| formula | symmetry | case | method | calculated band gap [eV] |
|---|---|---|---|---|
| SrZnSi | No. 194 | (11-20) slab, 6.4 Å film | PBEsol | 0.00 |
| CaH4O2Cl2 | C2/m | - | HSE06 | 7.07 |